Calculated properties

A surface O atom (bonded to 3 Al, and to Hf of the adsorbate; 2.4 Å below the adsorbate-free surface's top heavy atom) beside the adsorbed product of the step O-H* + Hf(NEtMe)4 → O-Hf(NEtMe)3* + HNEtMe on chlorinated (0001) surface of α-Al2O3 carrying 5.1 terminal (singly bonded) Cl and 5.1 bridging OH per nm² (adsorption density 0.73 nm⁻²) was studied in r2SCAN on r2SCAN+rVV10 geometries (remark: the product may have lower forms), where its net Bader charge of the oxygen atom in the ground state equals -1.63 e and its atoms-in-molecules (AIM) charge on O with the core vacancy present and its charge counted equals -0.94 e.
A surface O atom (bonded to 3 Zn; 2.7 Å below the adsorbate-free surface's top heavy atom) beside intact adsorbed pyridine on fluorinated wurtzite ZnO(10-10) slab, 11.9 F per nm² (adsorption density 0.75 nm⁻²) was studied in r2SCAN on r2SCAN+rVV10 geometries (remark: the surface is metastable, as it has a lower form; a bond of the surface opens), where its net Bader charge of the oxygen atom in the ground state equals -1.24 e and its atoms-in-molecules (AIM) charge on O with the core vacancy present and its charge counted equals -0.77 e.